{"compound": "LaCoNiGa5", "space_group": "Imm2", "method": "PET-OMat-S (machine-learned potential)", "transverse speed of sound in a polycrystal [km/s]": 2.394, "elastic Debye temperature [K]": 307.5}
{"compound": "Co₃Fe₁₃", "space_group": "#123", "method": "r2SCAN", "transverse speed of sound in a polycrystal [km/s]": 3.393, "elastic Debye temperature [K]": 498.7}
{"compound": "Bi₃Sr₄Li₄Sb", "space_group": "#107", "method": "r2SCAN", "transverse speed of sound in a polycrystal [km/s]": 2.107, "elastic Debye temperature [K]": 225.5}
{"compound": "Fe₆ScGe₄", "space_group": "#166", "method": "PBEsol", "remark": "not the ground state", "transverse speed of sound in a polycrystal [km/s]": 3.100, "elastic Debye temperature [K]": 442.4}
{"compound": "Cu₂LiKCl₄", "space_group": "#23", "method": "PBEsol", "transverse speed of sound in a polycrystal [km/s]": 1.548, "elastic Debye temperature [K]": 181.0}
{"compound": "Pd₂W", "space_group": "#71", "method": "PBEsol", "transverse speed of sound in a polycrystal [km/s]": 2.851, "elastic Debye temperature [K]": 388.1}
{"compound": "Ag2Ga2Te3Se", "space_group": "Fmm2", "method": "PET-MAD-S 1.6 (machine-learned potential)", "transverse speed of sound in a polycrystal [km/s]": 1.714, "elastic Debye temperature [K]": 186.0}
{"compound": "Hg₆CdSeTe₄S₂", "space_group": "#8", "method": "Stillinger-Weber (force field)", "transverse speed of sound in a polycrystal [km/s]": 1.515, "elastic Debye temperature [K]": 162.7}
{"compound": "Pt₃NiNb₄", "space_group": "#42", "method": "PET-OMat-S (machine-learned potential)", "transverse speed of sound in a polycrystal [km/s]": 2.320, "elastic Debye temperature [K]": 307.2}
{"compound": "Au₂CuNi₈", "space_group": "#12", "method": "PET-OMat-S (machine-learned potential)", "transverse speed of sound in a polycrystal [km/s]": 2.333, "elastic Debye temperature [K]": 339.2}
{"compound": "Rb₄SbAsSn₂H₂", "space_group": "#6", "method": "PET-OMat-S (machine-learned potential)", "transverse speed of sound in a polycrystal [km/s]": 1.418, "elastic Debye temperature [K]": 144.4}
{"compound": "ordered Sr₄Te₂.₅Se₀.₅", "space_group": "#12", "method": "PET-OMAD-S (machine-learned potential)", "transverse speed of sound in a polycrystal [km/s]": 1.894, "elastic Debye temperature [K]": 185.0}
{"compound": "Ru₅CoTiTa", "space_group": "#6", "method": "SevenNet-0 (machine-learned potential)", "transverse speed of sound in a polycrystal [km/s]": 1.786, "elastic Debye temperature [K]": 248.9}
{"compound": "CuPdCo8Ni", "space_group": "Cm", "method": "EAM (force field)", "transverse speed of sound in a polycrystal [km/s]": 2.523, "elastic Debye temperature [K]": 373.0}
{"compound": "Co₇Mn₃", "space_group": "#123", "method": "PBEsol", "remark": "not the ground state; doubtful", "transverse speed of sound in a polycrystal [km/s]": 3.975, "elastic Debye temperature [K]": 606.8}
{"compound": "SnAu₆In₂Sb", "space_group": "#25", "method": "PET-MAD-S 1.6 (machine-learned potential)", "transverse speed of sound in a polycrystal [km/s]": 1.148, "elastic Debye temperature [K]": 139.6}
{"compound": "Ni₆Fe", "space_group": "#139", "method": "PBEsol", "transverse speed of sound in a polycrystal [km/s]": 3.397, "elastic Debye temperature [K]": 515.7}
{"compound": "MnV₂Ti", "space_group": "#71", "method": "PBEsol", "transverse speed of sound in a polycrystal [km/s]": 2.859, "elastic Debye temperature [K]": 409.9}
{"compound": "Cd₃PbSe₂S₂", "space_group": "#8", "method": "N12", "transverse speed of sound in a polycrystal [km/s]": 1.348, "elastic Debye temperature [K]": 148.7}
{"compound": "ZnCd4S4Se", "space_group": "P1", "method": "Stillinger-Weber (force field)", "transverse speed of sound in a polycrystal [km/s]": 2.803, "elastic Debye temperature [K]": 319.5}
{"compound": "Pd₂Ba₂Se₃S", "space_group": "#6", "method": "PET-OMat-S+D3(BJ) (machine-learned potential)", "transverse speed of sound in a polycrystal [km/s]": 1.767, "elastic Debye temperature [K]": 195.7}
{"compound": "Mg₆STe₃Se₂", "space_group": "#12", "method": "PET-OMat-S (machine-learned potential)", "transverse speed of sound in a polycrystal [km/s]": 2.815, "elastic Debye temperature [K]": 325.0}
{"compound": "Bi₃Nd₂SbO₈I₂", "space_group": "#107", "method": "SevenNet-0 (machine-learned potential)", "transverse speed of sound in a polycrystal [km/s]": 1.759, "elastic Debye temperature [K]": 217.9}
{"compound": "Bi₆Sb₄SeS", "space_group": "#12", "method": "PBEsol", "transverse speed of sound in a polycrystal [km/s]": 1.310, "elastic Debye temperature [K]": 142.6}